First-principles data

formula, symmetry, case, theory, result
Li2CN2 (lithium cyanamide), #148, -, r²SCAN, energy of formation -0.66 eV per atom
Be4MgSe5, #36, (110) face, r²SCAN+rVV10, surface energy 0.57 J/m²